[PBEsol] SrY3Zn4 (P4/mmm), La substituting for Sr, 1 in 4: energy of substitution = -0.41 eV
[r²SCAN+D3(BJ)-ATM] CuMg4Pd5 (P4/mmm), Pt substituting for Pd (Pt_{Pd}) (next to 4 Cu, 4 Mg and 6 Pd), substitution level 1/20: energy of substitution = -0.23 eV
[BLYP] In3Pt2 (P-3m1), Pb substituting for In (Pb_{In}) (6-fold site), substitution level 1/18 (remark: doubtful: it includes the strain energy of another functional's geometry): energy of substitution = 0.77 eV
[r²SCAN+SOC] SrAuSi (P-6m2), Sn substituting for Si, 1 in 8 (remark: doubtful): energy of substitution = -0.03 eV
[LDA] Mn3GeSn2 (P6/mmm), Mg substituting for Sn, 1 in 12 (remark: doubtful: it includes the strain energy of another functional's geometry): energy of substitution = 0.70 eV
[HSE06] GaO4Zn3 (I-42m), Pb substituting for Ga (Pb_{Ga}), substitution level 1/4: energy of substitution = 1.61 eV
[r²SCAN] lithium hexahydridoplatinate(IV) (Fm-3m), Fe substituting for Pt (Fe_{Pt}), substitution level 1/8: energy of substitution = 3.78 eV
[PET-MAD-S 1.6 (machine-learned potential)] clinoenstatite-type magnesium metagermanate, Ca substituting for Mg (Ca_{Mg}) (site 2 of 2), substitution level 1/8: energy of substitution = -0.59 eV
[PET-OMat-S (machine-learned potential)] CuPd4 (I4/mmm), Ag substituting for Cu (Ag_{Cu}), substitution level 1/5: energy of substitution = 0.39 eV
[SevenNet-0 (machine-learned potential)] HfZr2N (R-3m), C substituting for N, 1 in 7: energy of substitution = 1.56 eV
[LDA] CdMgSe4Zn2 (Pmm2), Hg substituting for Mg (Hg_{Mg}), substitution level 1/4 (remark: doubtful: it includes the strain energy of another functional's geometry): energy of substitution = 2.14 eV
[r²SCAN] Hf3Rh2In3 (P-62m), Fe substituting for Rh, 1 in 6 (remark: doubtful): energy of substitution = 1.86 eV
[vdW-DF-cx] HfN8Nb2Ti5 (I4/mmm), Mo substituting for Ti (Mo_{Ti}) (site 1 of 2), substitution level 1/10 (remark: doubtful: it includes the strain energy of another functional's geometry): energy of substitution = 2.99 eV
[PBEsol] MnSe8Ti4 (R-3m), Pb substituting for Ti (Pb_{Ti}) (site 2 of 2), substitution level 1/16 (remark: doubtful): energy of substitution = 3.55 eV
[MACE-MPA-0 (machine-learned potential)] Cu2P3Zr2 (P-1), As substituting for P (As_{P}) (next to 4 Cu and 3 Zr), substitution level 1/12: energy of substitution = 0.63 eV
[HSE06] SeTeZn2 (Pmm2), P substituting for Se (P_{Se}) (site 2 of 2), substitution level 1/6 (remark: doubtful: it includes the strain energy of another functional's geometry): energy of substitution = 2.29 eV